Simulation summary

Formula  Theory  Specific interfacial energy [J/m²]
YNi in contact with GaN(10-10)  r2SCAN meta-GGA  -0.88
YSi in contact with Si(111), with interfacial Sc  r2SCAN meta-GGA  0.25